Formula, Space group, System, Method, Remark, Result
amorphous Zn2SiO4, -, "reaction Si-O + H2 → Si-H + H-O of one molecule with one Si-O bond, at one 1.68 Å bond picked as typical, with the attacked Si bonded to 4 O, and the leaving O to 1 Si and 3 Zn at angles of 87°, 108° and 108° to the bond", PBE0-D3(BJ) on r²SCAN+rVV10 geometries, "barely checked against measurements; a learned potential made the glass; other bonds change too; probably about 0.2 eV too low, to judge by coupled cluster on molecules; the search is unsure in glasses with a metal; reducing the cations instead may be far more favourable; the highest of 2 saddles", transition-state energy (relative to the free gas and the empty glass) 2.32 eV; activation barrier (from the molecule's lowest state beside the bond) 2.29 eV
gaseous Ti(OEt)2, -, name: diethoxotitanium, G0W0@ωB97X-D3(BJ)//ωB97X-D3(BJ), not checked against measurements, "binding energy of occupied level 7 (counted from the highest, with levels of like energy grouped) 13.5 eV; binding energy of occupied level 8 (counted from the highest, with levels of like energy grouped) 14.0 eV; binding energy of occupied level 9 (counted from the highest, with levels of like energy grouped) 14.3 eV; binding energy of occupied level 10 (counted from the highest, with levels of like energy grouped) 15.2 eV; binding energy of occupied level 11 (counted from the highest, with levels of like energy grouped) 15.9 eV; binding energy of occupied level 12 (counted from the highest, with levels of like energy grouped) 15.9 eV"
pre-reaction complex for the gas-phase abstraction reaction TiF4 + GeH3 → TiF3 + GeH3F, -, doublet state, ωB97X-D3(BJ), -, Ti-F distance (bond that the reaction breaks) 1.76 Å; Ti-F Mayer bond order (bond that the reaction breaks) 0.96; Ge-F distance (bond that the reaction forms) 3.20 Å; Ge-F Mayer bond order (bond that the reaction forms) 0.00
an extra Pt atom in amorphous InGaZnO4, -, "charge +4, Fermi level at mid-gap, mean over cells' lowest sites", r²SCAN+rVV10 on r²SCAN geometries, not checked against measurements; a learned potential made the glass, solution energy (against bulk Pt) 1.32 eV; solution energy (against a free Pt atom) -4.79 eV
As-doped 2H-MoTe2 (P63/mmc) with 1.56% of Te sites substituted (4.1×10²⁰ cm⁻³), -, "layered bulk, neutral dopants in a periodic supercell, undoped r2SCAN+rVV10 lattice parameters, without SOC", LAK on r²SCAN+rVV10 geometries, not checked against measurements, energy of the conduction valley at K relative to the band edge (undoped host) 0.171 eV; change on doping in the energy of the conduction valley at K relative to the band edge -0.016 eV; depth of the valence valley at K below the valence band edge (undoped host) 0.025 eV; change on doping in the depth of the valence valley at K below the valence band edge 0.062 eV
HF-mediated Al–P bond scission in the AlP model cluster Al(OH)2(H2O)-PH2 in water, -, "explicit solvation by 3 further H2O, 1 mol dm⁻³ etchant, mechanism in which the metal first coordinates the new ligand", ωB97M-V/SMD//B3LYP-D4, this method missed its lab check; includes the metal's uptake of water; the metal may hold too few waters, "Gibbs energy of the reactant complex relative to the separated reactants (25 °C) -14.3 kJ/mol; Gibbs energy of the first transition state relative to the separated reactants (Al-F forms and 3 H transfers, 25 °C) 18.7 kJ/mol; Gibbs energy of the first intermediate relative to the separated reactants (with the bond whole and a new group other than water on the metal, 25 °C) -49.8 kJ/mol; Gibbs energy of the second transition state relative to the separated reactants (H transfer, 25 °C) -4.0 kJ/mol; Gibbs energy of the second intermediate relative to the separated reactants (with the bond whole and a new group other than water on the metal, 25 °C) -100.6 kJ/mol; Gibbs energy of the product complex relative to the separated reactants (25 °C) -123.6 kJ/mol"
Mo3Si, Pm-3n, Cu on Si's site, r²SCAN, not checked against measurements, solution energy (against bulk Cu and bulk Si) 1.50 eV
amorphous indium gallium zinc oxide with an atomic ratio of In:Ga:Zn = 1:4:1, -, "Ga atom (bonded to 4 O; 2.57 Å from the defect) at interstitial H (charge -1; as a hydroxyl; nearest metals Zn at 2.4 Å, Ga at 2.5 Å, Zn at 2.6 Å, Ga at 2.6 Å and In at 3.1 Å)", HSE06 on r²SCAN geometries, "such values missed their lab check; a learned potential made the glass; metals trap two of the electrons, and in HSE06 such forms are almost never as stable as charge +1; includes a lasting rearrangement of the glass; the sign means little, as η is near 1", quadrupole coupling C_Q of ⁷¹Ga 17.1 MHz
CH3OH adsorbed on CO-precovered Rh(211) with 9.4 CO per nm², -, in-plane cell area 1.07 nm², RPBE//rev-vdW-DF2, the same calculation in rev-vdW-DF2 missed its lab check on clean surfaces, adsorption energy (negative if bound) 0.46 eV; change in adsorption energy from the clean surface (positive if weaker) 0.67 eV
a shorted capacitor of polar (Pca21) HfO2 (111) between Ru(0001) electrodes, -, "6 cation planes thick, hcp Ru strained to fit the film, abrupt single-domain model, polarization counted from cubic fluorite, with 1/2 O added for each outermost cation at its top interface, polarized toward the top interface", HSE06 band edges on the r²SCAN+rVV10 line-up, this method missed its lab check, electron barrier (interface that the polarization points away from) 2.64 eV; electron barrier (interface that the polarization points toward) 3.21 eV; hole barrier (interface that the polarization points away from) 3.53 eV; hole barrier (interface that the polarization points toward) 2.96 eV
single silver adatom at a close-packed step of Ni(100), -, -, transition-state theory on RPBE, "the same calculation in r2SCAN+rVV10 missed its lab check on barriers; only a scale, as the barrier is under 3 kT", rate per path of hopping along the step's foot (400 °C) 1.2e+11 s⁻¹
Ni impurity at the fcc Cu Σ9[1-10](111)/(-1-15) asymmetric tilt grain boundary, -, one solute per 1.00 nm² of boundary area, RPBE, the same calculation in r2SCAN missed its lab check, segregation energy from a substitutional site in bulk Cu (negative if bound) (most stable site) -0.01 eV
"P-doped GaAs (F-43m, 3.4×10²⁰ cm⁻³, 1.56% of As sites substituted)", -, "periodic dopant array, charge state q = 0, cell fixed to the undoped r2SCAN lattice, local symmetry -43m", r²SCAN, not checked against measurements, mean nearest-neighbor distance of P 2.391 Å; displacement of P from the lattice site 0.00 Å; mean nearest-neighbor distance of the replaced atom in the undoped host 2.454 Å
hydroxyl-terminated bixbyite Y2O3(111) with 3.1 bridging OH groups per square nanometer, -, "Si atom (in SiH3; bonded to 3 H, and to O of the surface) of the adsorbed product of the step O-H* + SiH3(NiPr2) → O-SiH3* + HNiPr2, areal coverage of 0.52 per square nanometer", PBEsol ΔSCF on r²SCAN+rVV10 geometries, not checked against measurements; the product may have lower forms, core-level Si 2p3/2 binding-energy shift (relative to Si bonded to 3 H and N in gaseous SiH3(NiPr2)) -0.90 eV
β-Si3N4(0001) with 6.0 F and 6.0 NH per nm², -, "ligand transfer F* + Si(CH3)3(NMe2) → NMe2* + SiF(CH3)3, which hands NMe2 to a top Si atom (originally bonded to 3 N and 1 F), 1.50 nm² cell", r²SCAN+rVV10, this method missed its lab check on barriers, "activation barrier (from the adsorbed state) 2.19 eV; transition-state energy (relative to the separated reactants) 1.67 eV; reverse barrier (from the adsorbed products) 2.32 eV; overall barrier (largest rise from any state to a later one, desorption included) 2.19 eV"
amorphous indium gallium zinc oxide with an atomic ratio of In:Ga:Zn = 2:1:3, -, "O atom (neighbours In at 2.15 Å (which has 6 O), In at 2.18 Å (6 O), In at 2.22 Å (6 O), In at 2.28 Å (5 O)), quenched structure 3, no defects, broadening of 1 eV, energy axis shifted so the ZnO peak matches experiment", LAK with a full core hole on r²SCAN geometries, not checked against measurements; a learned potential made the glass, peak cross-section of the O K-edge absorption (1st of 5 peaks) 0.97 Mb; peak cross-section of the O K-edge absorption (2nd of 5 peaks) 0.93 Mb; peak cross-section of the O K-edge absorption (3rd of 5 peaks) 0.62 Mb; peak cross-section of the O K-edge absorption (4th of 5 peaks) 0.60 Mb; peak cross-section of the O K-edge absorption (5th of 5 peaks) 0.42 Mb
amorphous Ga-Zn oxide (Ga:Zn = 1:5), -, "Zn atom (neighbours O at 1.97, 1.99 and 2.03 Å; nearest metal Zn at 2.54 Å; 4.5 Å from the defect) with the most spin in its sphere at an O vacancy holding one H (charge 0; as H on metal; the missing O was bonded to 2 Ga and 1 Zn; nearest metals Ga at 1.9 Å, Ga at 2.1 Å, Zn at 2.5 Å, Zn at 2.8 Å and Zn at 2.8 Å)", LAK on r²SCAN geometries, a learned potential made the glass; it may ionize in a larger cell; this form is never the stable one in HSE06, net s spin on the atom (in its PAW sphere) 0.089 electrons; net p spin on the atom (in its PAW sphere) 0.062 electrons; net d spin on the atom (in its PAW sphere) 0.004 electrons
the reaction Al(C2H5)Cl2* → AlCl2* + C2H5* on Al-terminated NiAl(100), -, -, rev-vdW-DF2, -, Al-C distance in the transition state (breaking bond) 2.43 Å; magnitude of the transition state's imaginary frequency (rigid slab) 40 cm-1; net Bader charge on the adsorbate in the transition state -1.44 e; zero-point correction to the forward barrier -0.03 eV
amorphous indium gallium zinc oxide with an atomic ratio of In:Ga:Zn = 2:1:2, -, "O atom (bonded to 2 In and 2 Zn; to 2 In, 1 Ga and 1 Zn without the defect; 3.04 Å from the defect) at an O vacancy holding one H (charge +1; as H on metal; the missing O was bonded to 2 Ga and 1 Zn; nearest metals Ga at 1.7 Å, Zn at 2.1 Å, Ga at 2.8 Å, Zn at 2.9 Å and In at 3.4 Å)", r²SCAN, such values missed their lab check; a learned potential made the glass; includes a lasting rearrangement of the glass, quadrupole coupling C_Q of ¹⁷O 2.59 MHz; field-gradient asymmetry η 0.80
"silicon (100) surface (2×1) whose dimers each carry one hydrogen atom and one OH group, with all the groups on the same side of the row", -, "Cl atom (bonded to Sn; Cl-Sn 2.33 Å; one of 3 alike) of intact adsorbed SnCl4, areal coverage of 0.85 per square nanometer", PBEsol ΔSCF on r²SCAN+rVV10 geometries, "not checked against measurements; the surface is metastable, as it has a lower form; at best metastable, as a reacted form is lower; less sure, as electrons probably drifted into a level that the hole pulls down", core-level Cl 2p3/2 binding-energy shift (relative to Cl bonded to Sn in gaseous SnCl4) -2.47 eV
bromellite (beryllium monoxide), -, "Cl at the O position next to an O vacancy (Cl_O–V_O), minimum-energy geometry along the jump path", r²SCAN, a rival form or path lies close; not checked against measurements, "relaxation volume (charge +1, Fermi level at the valence band top) 9.1 Å³; relaxation volume (charge +1, Fermi level at the conduction band bottom) 17.0 Å³"
"Ga-V co-doped m-ZrO2 (P21/c), 3.12 cat% Ga and 3.12 cat% V", -, "0 GPa, Zr30GaVO64 quasirandom supercell, single configuration", HSE, not checked against measurements, shortest edge of the pseudocubic cell 5.138 Å; middle edge of the pseudocubic cell 5.153 Å; longest edge of the pseudocubic cell 5.346 Å
Ir(EtCp)(CO)2 + NH2 → Ir(cyclo[C(CH2CH2)CHCHCHCH])(CO)2 + NH3 in the gas phase, -, -, ωB97M-V//ωB97X-D3(BJ), this method missed its lab check on transition metals' reaction enthalpies, reaction enthalpy at 298 K -23.4 kJ/mol; Gibbs energy of reaction at 100 °C and 1 bar -25.8 kJ/mol; Gibbs energy of reaction at 200 °C and 1 bar -26.7 kJ/mol; Gibbs energy of reaction at 300 °C and 1 bar -27.7 kJ/mol; Gibbs energy of reaction at 400 °C and 1 bar -28.8 kJ/mol
bare Ti(0001), -, "surface Ti atom (bonded to 9 Ti, and to O of the adsorbate; 0.1 Å above the adsorbate-free surface's top heavy atom; one of 2 alike) beside reacted MeOH (split into CH3O (on Ti) and H (on Ti)), coverage 0.84 per nm²", PBEsol ΔSCF on r²SCAN+rVV10 geometries, "its lab check passed, but had no case like this; other products may be lower", "core-level Ti 2p3/2 binding energy (from the Fermi level, calibrated to one measured line) 453.80 eV; core-level Ti 2p3/2 binding-energy shift (relative to the substrate's own line) 0.07 eV"